First-principles data

The reaction SiH2Cl2(g) → SiHCl2* + H* (dissociative adsorption) at two bonded surface atoms (bare Ge and bare Ge) on Si(110) with H termination away from the reaction site (1.25 nm² cell) was studied in r2SCAN+rVV10, where its interatomic distance of the newly created Si-Ge bond in the reaction product equals 2.40 Å and its interatomic distance of the newly created H-Ge bond in the reaction product equals 1.54 Å. the aqueous cleavage of the As-O bond of As(OH)2-OAs(OH)2 (a cluster model of the native oxide of a III-V compound of As) by F⁻ (3 further explicit waters, etchant at 1 mol/L, associative path) was studied in ωB97M-V/SMD//B3LYP-D4 (remark: this method missed its lab check; the change with temperature is unreliable), where its largest free energy barrier at 80 °C measured from the reactants or any preceding minimum equals 74.3 kJ/mol and its decadic logarithm of the Eyring–Polanyi rate per bond in s⁻¹ at 80 °C with etchant at 1 mol dm⁻³ equals 1.9. Ge (Fd-3m) with Bi on 3.12% of the Ge sites (1.4×10²¹ cm⁻³) (periodic array of neutral dopants, at the undoped r2SCAN lattice, no spin-orbit coupling, conduction band edge taken at L) was studied in HSE06 on r2SCAN geometries (remark: not checked against measurements), where its Fermi level position above the conduction band edge of the undoped host in the rigid-band approximation (RBA) at the same electron count equals 0.520 eV and its N(EF) of the undoped host with rigid bands filled to the same electron concentration equals 7.2e+21 per eV per cm³. the gas-phase reaction TiEtCl3 → TiEtCl2 + Cl was studied in r2SCAN-D4//PBE0-D3(BJ), where its ΔH_diss(298 K) of the bond equals 434.8 kJ/mol. Within CCSD(T)//ωB97X-D3(BJ), dissociative electron capture by ZrF(OH) in the gas phase giving ZrF + OH⁻ (remark: not checked against measurements; a ground state's spin is unsure) is found to have a thermochemical threshold Eth(0 K) of 3.61 eV. Within PBEsol, randomly placed interstitial N atoms in Rh (Fm-3m) (12.0 per 100 lattice sites) is found to have a typical nearest-neighbor distance d(N–N) of 2.95 Å, a typical nearest-neighbor distance from N to Rh of 1.96 Å and a typical nearest-neighbor distance d(Rh–Rh) of 2.62 Å. O_i near the a-Al2O3/a-InGaZnO4 interface (2.3 Å into the amorphous InGaZnO4 from interface 1, bonded to 2 O at charge +2, bonded to 2 Ga + 1 Zn at charge -2) was studied in TASK (remark: one site in one model; the defect moves or rebonds away from this site; not converged with the cell's size; the same calculation in HSE06 missed its lab check), where its defect effective U parameter centered on charge state 0 equals 0.93 eV. Within HSE06//r2SCAN+rVV10, fluorinated α-Al2O3(0001) (15.3 bridging F/nm²) after adsorption of 1.5 HF/nm² (1.37 nm² cell) (remark: a rebuilt layer, which a real surface needn't reach) is found to have a change in the vacuum level from the unmodified surface, with potentials aligned deep in the slab of -0.72 eV. Within r2SCAN + transition-state theory with r2SCAN vibrations, orthorhombic HfSi (Pnma, No. 62) (0.2 at.% excess Hf) (remark: this method missed its lab check on diffusion in compounds; a lower path may exist) is found to have an Ea of Si net-transport diffusivity (not tracer) at 300 °C, ∥ c of 3.56 eV, a log10 of the mass-transport (non-tracer) diffusion coefficient of Si along the c axis in cm²/s at 100 °C of -51.1, a log10 of the mass-transport (non-tracer) diffusion coefficient of Si along the c axis in cm²/s at 300 °C of -34.2, a log10 of the mass-transport (non-tracer) diffusion coefficient of Si along the c axis in cm²/s at 400 °C of -29.6, a pre-exponential factor of the net-transport (non-tracer) diffusion coefficient of Si along the c axis of 0.001 cm²/s and an activation volume of the non-tracer, net-transport diffusivity of Si in the [001] direction of 0.68 atomic volumes. wz-GaN with a cation-site Y concentration of 50% (stress-free, one quasi-random Ga24Y24N48 cell, lowest unconstrained path found for polarization reversal in 48 formula units) was studied in HSE06 on r2SCAN+rVV10 geometries (remark: not checked against measurements), where its transition-state energy for polarization switching, relative to the initial polar state equals 36.8 meV per formula unit. Within HSE06 (partly with r2SCAN force constants) + T-matrix and Boltzmann transport, hafnium incorporated on the carbon sublattice in 3C-SiC (F-43m, No. 216) (charge +2, Hf relaxed off the site, like an interstitial beside a vacancy, no free-carrier scattering, 1e20 defects/cm³, 300 K, relaxation-time approximation) (remark: the same calculation in r2SCAN missed its lab check on dopants that give free carriers; the defect's scattering is probably a little low; may not be converged in the phonon mesh; from a small supercell, whose images affect the defect strongly) is found to have a frequency below which phonons contribute 50% of κL of 1.9 THz and a phonon MFP at 50% thermal conductivity accumulation of 1600 nm. surface decomposition of CH4* to CH3* + H* on the Si termination of Mo3Si(110) was studied in harmonic transition-state theory on r2SCAN+rVV10//rev-vdW-DF2 (remark: the same calculation in rev-vdW-DF2 missed its lab check on barriers; the barrier may be too low, as DFT didn't follow the whole path), where its base-10 logarithm of the forward reaction rate constant in s⁻¹ at 200 °C equals -1.0, its base-10 logarithm of the forward reaction rate constant in s⁻¹ at 300 °C equals 0.9, its base-10 logarithm of the forward reaction rate constant in s⁻¹ at 400 °C equals 2.2, its log10 of the reverse reaction rate per site in s⁻¹ at unit coverages and 300 °C equals 4.5 and its log10 γ at 300 °C, γ = reaction probability per gas-surface collision equals -10.2. Within r2SCAN on r2SCAN+rVV10 geometries, one H2 molecule in a-TiSi2O6 (at one cell's bottleneck, in a ring of 3 Ti, 3 Si and 6 O atoms, centred 2.16 Å from the nearest atom of the undisturbed glass, closest contact H to O 2.19 Å) (remark: not checked against measurements; a learned potential made the glass) is found to have a permeation energy barrier ΔE_perm (top of the easiest pathway through the glass, with the free gas as zero) of 0.52 eV and a diffusion activation energy ED (maximum along the most favourable pathway through the glass, measured from the most stable site) of 0.57 eV. the aqueous acid–base equilibrium [NiF2(H2O)4] ⇌ H⁺ + [NiF2(OH)(H2O)3]⁻ was studied in PBE0-D3(BJ)/SMD//B3LYP-D4 with 12 explicit outer waters (remark: the same calculation in ωB97M-V/SMD missed its lab check; the method's mean absolute error on like measurements is 2.2 log units), where its acid dissociation exponent at 25 °C equals 9.7. pseudomorphic Re on Pd(100) was studied in r2SCAN+rVV10 (remark: this method missed its lab check on wetting; the slab's magnetism may be an artefact), where its wetting energy per atom for monolayer 1 (relative to unstrained bulk metal, negative if wetting is favorable) equals 1.37 eV, its energy cost per atom of growing monolayer 2 from strain-free bulk metal equals -0.25 eV, its energy cost per atom of growing monolayer 3 from strain-free bulk metal equals 0.04 eV, its formation energy of the first monolayer per unit area, from the bulk metal and the bare substrate equals 2.89 J/m2 and its average energy per atom to desorb the whole first monolayer as free atoms equals 6.59 eV. Within r²SCAN, wurtzite Al0.83Sc0.17N doped with O (12.5% of anion sites), charge-compensated by cation vacancies (4.17% of cation sites) (stress-free, one quasi-random Al38Sc8N42O6 cell) is found to have a static dielectric constant perpendicular to c at fixed strain of 8.25 and a static relative permittivity εr along c at constant strain of 12.72. Within ωB97M-V//PBE0-D3(BJ), the gas-phase reaction BMe2(OtBu) → BMe2 + OtBu (remark: not checked against measurements) is found to have a ΔH_diss(298 K) of the bond of 565.8 kJ/mol, a Gibbs free energy of reaction at 298 K and 1 bar of 509 kJ/mol, a Gibbs free energy of reaction at 500 K and 1 bar of 468 kJ/mol and a Gibbs free energy of reaction at 700 K and 1 bar of 429 kJ/mol. Within r2SCAN+rVV10, H2 adsorbed on amorphous SiO2 (4.1 OH per nm²) with Mo(NMe2)4 chemisorbed at a surface O-H site as O-Mo(NMe2)3* after loss of one dimethylamine molecule (1.45 nm² cell) (remark: one patch of a glass that a learned potential made; the adsorbed molecule has a nearly broken bond; the slab has a lower form) is found to have a shift in the slab cell's dipole moment caused by adsorption (positive end towards vacuum counted as positive) of -0.01 e Å, a zero-point correction to the adsorption energy, ΔE_ZPE of 0.19 eV and a harmonic adsorption entropy at 250 °C and 1 bar of -133 J/(mol K). the gas-phase dissociative ionization e⁻ + MoCl5(SMe2) → MoCl5 + Me2S⁺ + 2 e⁻ was studied in r2SCAN-D4//ωB97X-D3(BJ) (remark: not checked against measurements), where its thermochemical threshold Eth(0 K) equals 9.24 eV. interstitial H near the interface of SiO2 on Si(110) (1.5 Å into the Si from interface 1, bonded to 2 Si at charge +1, bonded to 1 Si at charge -1, Fermi level at the VBM of Si, against H2 molecules) was studied in r²SCAN (remark: one site in one model; not checked against measurements), where its defect formation energy E_f for q = +1 equals 0.56 eV and its defect formation energy E_f for q = 0 equals 1.54 eV. an isolated pair of neutral C and Na atoms (lowest electronic state found, relative to the separate atoms) was studied in scalar-relativistic MP2 (remark: not checked against measurements), where its pair potential V(r) at r = 0.3 Å equals 740.6 eV, its pair potential V(r) at r = 0.35 Å equals 525.0 eV, its pair potential V(r) at r = 0.4 Å equals 376.0 eV, its pair potential V(r) at r = 0.45 Å equals 272.3 eV, its pair potential V(r) at r = 0.5 Å equals 199.7 eV and its pair potential V(r) at r = 0.6 Å equals 111.7 eV. Within r2SCAN+rVV10, SOCl2 adsorbed on TiN(111) terminated by a NH monolayer that continues the N sublattice (coverage 1.08 per nm², intact) (remark: an idealized termination; at best metastable, as a reacted form is lower in r2SCAN+rVV10; a bond of the surface opens) is found to have a surface distortion energy of 2.99 eV, an adsorbate strain energy (distortion/interaction analysis) of 2.45 eV, an interaction energy (E_int) of the distorted fragments, adsorbate and surface of -7.33 eV, an Ec^nl contribution to E_ads of -0.24 eV, a change in zero-point energy upon adsorption of -0.01 eV and a top harmonic vibrational wavenumber of the adsorbate of 804 cm⁻¹. Within ωB97M-V//PBE0-D3(BJ), the gas-phase reaction Cr(CO)5(NMe3) → Cr(CO)5 + NMe3 (remark: this method missed its lab check) is found to have a ΔH_diss(298 K) of the bond of 120.4 kJ/mol, a Gibbs free energy of reaction at 298 K and 1 bar of 64 kJ/mol, a Gibbs free energy of reaction at 500 K and 1 bar of 25 kJ/mol and a Gibbs free energy of reaction at 700 K and 1 bar of -14 kJ/mol. Within RPBE//rev-vdW-DF2, the loss of one F atom from adsorbed Al(CH3)F to the Mo(321) surface, leaving Al(CH3)* and F* (remark: this method puts whole depositions too far uphill) is found to have a reaction energy relative to isolated adsorbed species, without coadsorbate interactions of -0.26 eV.